Computed values

Within r2SCAN meta-GGA, BaSrPtH6 (space group C2221) is found to have a V/N of 13.3 Å³/atom. Within r2SCAN meta-GGA, Ba2CuIrO6 (space group I4/m) is found to have a ΔHf of -1.79 eV per atom. Within HSE06 hybrid DFT, Na4FeOF4 (space group I4/mmm) is found to have a calculated bandgap energy of 3.06 eV. CsAuO2 (space group Im-3m) was studied in r2SCAN meta-GGA, where its ΔHf equals -0.64 eV per atom. Within HSE06 hybrid DFT, SrSiTeO6 (space group P312) is found to have a calculated Eg^dir of 5.77 eV, a mass density of 4.89 g cm⁻³ and an energy relative to competing phases of 14 meV per atom. RbNa2SbS4 (space group I-42m) was studied in r2SCAN+rVV10, where its ΔHf equals -1.00 eV per atom. Rb2PdAs2 (space group Cmcm) was studied in r2SCAN meta-GGA, where its mass density equals 4.33 g cm⁻³, its energy relative to competing phases equals 12 meV per atom and its atomisation energy per atom equals 2.88 eV per atom. AlSbO4 (aluminum antimonate) (space group P2/c) was studied in r2SCAN, harmonic, where its minimum optical phonon frequency at q = 0 (r2SCAN, imaginary given as negative) equals 182 cm⁻¹, its r2SCAN maximum zone-center phonon frequency without the nonanalytic correction equals 807 cm⁻¹, its r2SCAN minimum phonon frequency ω_min over cell-doubling modes (< 0 if imaginary) equals 111 cm⁻¹, its frequency of the leading phonon instability in r²SCAN (negative, 0 if no mode is unstable) equals 0 cm⁻¹, its upper limit of the r2SCAN phonon spectrum equals 839 cm⁻¹ and its phonon DOS centroid (r2SCAN) equals 455 cm⁻¹.